crystal, measured, functional, E_f [eV atom⁻¹]
1T-VCl2, "formation enthalpy -452 kJ/mol, or -1.56 eV/atom (298 K)", r2SCAN, -1.71